First-principles data

Task: estimate the r2SCAN meta-GGA result for the (210) surface of AgTe2 (space group Pa-3).
Answer: electron work function 5.05 eV

Q: What does r2SCAN+rVV10 give for the (10-12) surface of Cd2Na (space group P6/mmm, no. 191)?
A: The electron work function is 3.18 eV.

Q: What does r2SCAN meta-GGA give for the (01-12) surface of Hf4CN (space group P-3m1)?
A: The electron work function is 3.71 eV.

Task: estimate the r2SCAN+rVV10 result for the (101) surface of IrSmSb (space group Pnma, no. 62).
Answer: electron work function 3.19 eV

Task: estimate the r2SCAN+rVV10 result for the (10-10) surface of Al3AuNb2 (space group P63/mmc, no. 194).
Answer: electron work function 4.26 eV

Task: estimate the r2SCAN meta-GGA result for the (30-32) surface of InPtY (space group P-62m, no. 189).
Answer: electron work function 3.71 eV

Task: estimate the r2SCAN meta-GGA result for the (11-3) surface of Mn2Fe3 (space group C2/c).
Answer: electron work function 4.01 eV

Task: estimate the r2SCAN meta-GGA result for the (103) surface of alpha-ThSi2-type LaGe2 (space group I41/amd, no. 141).
Answer: electron work function 4.02 eV

Q: What does r2SCAN+rVV10 give for the (0001) surface of Ti3C2S (space group P63/mmc, no. 194)?
A: The electron work function is 5.23 eV.

Q: What does r2SCAN meta-GGA give for the (100) surface of Sc6CN2 (space group C2/m)?
A: The electron work function is 2.69 eV.

Q: What does r2SCAN meta-GGA give for the (011) surface of BiAu3Sr2 (space group Pmmn, no. 59)?
A: The electron work function is 3.65 eV.

Q: What does r2SCAN+rVV10 give for the (311) surface of Li2HgBi (space group Fm-3m)?
A: The electron work function is 3.89 eV.

Q: What does r2SCAN meta-GGA give for the (0001) surface of Al9Ni3Er (space group R32, no. 155) (spin polarisation off)?
A: The electron work function is 4.01 eV.

Q: What does r2SCAN meta-GGA give for the (0001) surface of anti-CdI2-type Ta2C?
A: The electron work function is 4.95 eV.

Q: What does r2SCAN+rVV10 give for the (010) surface of InLa2Te (space group Cmcm, no. 63)?
A: The electron work function is 3.31 eV.

Q: What does r2SCAN meta-GGA give for the (116) surface of PdNb2 (space group I4/mmm, no. 139)?
A: The electron work function is 4.11 eV.

Q: What does DFT (PBEsol) give for the (310) surface of ordered ScSe0.8S0.2 (space group I4/m, no. 87)?
A: The electron work function is 3.21 eV.

Task: estimate the r2SCAN meta-GGA result for the (311) surface of MnTi3 (space group Fm-3m, no. 225).
Answer: electron work function 3.48 eV

As measured, Zr (α, P63/mmc) has a work function of 4.05 eV.
Task: estimate the r2SCAN meta-GGA result for the (20-23) surface of alpha-Zr (space group P63/mmc, no. 194).
Answer: electron work function 3.56 eV

Q: What does r2SCAN meta-GGA give for the (110) surface of NbSi (space group Pnma, no. 62)?
A: The electron work function is 4.11 eV.

Task: estimate the r2SCAN+rVV10 result for the (103) surface of CaBe2Ge2-type Ir2GdSi2.
Answer: electron work function 4.34 eV

Q: What does DFT (PBEsol) give for the (131) surface of Ti6N5 (space group C2/m, no. 12)?
A: The electron work function is 3.01 eV.

Q: What does r2SCAN meta-GGA give for the (110) surface of Pd2Nb (space group Immm, no. 71)?
A: The electron work function is 4.68 eV.

Q: What does r2SCAN meta-GGA give for the (110) surface of CoMnTe (space group F-43m)?
A: The electron work function is 4.05 eV.

Task: estimate the r2SCAN meta-GGA result for the (11-20) surface of Co4MnTi3 (space group R-3m, no. 166).
Answer: electron work function 4.43 eV

Q: What does r2SCAN meta-GGA give for the (133) surface of Ga2Rh2Ba (space group Fddd, no. 70)?
A: The electron work function is 3.58 eV.

Task: estimate the r2SCAN meta-GGA result for the (10-14) surface of TiTaC2 (space group R-3m).
Answer: electron work function 3.75 eV

Q: What does r2SCAN meta-GGA give for the (012) surface of Cu2Gd2As3O (space group P21/m, no. 11)?
A: The electron work function is 4.64 eV.

Task: estimate the r2SCAN+rVV10 result for the (010) surface of NiIn4Sn4 (space group Cmmm) (no spin).
Answer: electron work function 4.06 eV

Q: What does r2SCAN meta-GGA give for the (010) surface of Th2Cu2Sn (space group Cmmm)?
A: The electron work function is 4.24 eV.

Q: What does r2SCAN meta-GGA give for the (013) surface of FeW2B2 (space group Immm, no. 71)?
A: The electron work function is 4.73 eV.

Task: estimate the r2SCAN meta-GGA result for the (0001) surface of SnTi3N2 (space group P63/mmc, no. 194).
Answer: electron work function 4.91 eV